B4 zinc(II) oxide, copper substituting for zinc, charge +1, spin 1, about C1 symmetry, nucleus: O with 1 Cu at 1.88 Å and 3 Zn at 2.00 to 2.05 Å, 1.88 Å from the atom with the most spin by DD-PBE0 on HSE06 geometries -> Fermi contact hyperfine coupling a_iso of ¹⁷O -16.6 MHz, anisotropic ¹⁷O hyperfine coupling constant b (A∥ = a + 2b) -14.0 MHz, eQV_zz/h at the ¹⁷O nucleus -3.36 MHz, Voronoi atomic spin population ρ 0.208 electrons
tetragonal strontium titanium oxide, aluminum substituting for titanium, charge 0, spin 1/2, about C1 symmetry, nucleus: O with 2 Ti at 1.91 to 2.04 Å and 2 Sr at 2.65 to 2.73 Å, 2.72 Å from the atom with the most spin by r2SCAN on HSE06 geometries (remark: this charge is never the stable one; some of the distortion may be the host's own; in a test radical the isotropic part was over 25% off the all-electron value) -> Fermi contact hyperfine coupling a_iso of ¹⁷O -10.3 MHz, anisotropic ¹⁷O hyperfine coupling constant b (A∥ = a + 2b) -11.2 MHz